At the PBE level, Ga_Al (site 4 of 5) in monoclinic Al5InN6 (space group Cm, No. 8) (on 1 of 10 sublattice sites) (remark: doubtful: it includes the strain energy of another functional's geometry) shows a substitution energy of 1.80 eV.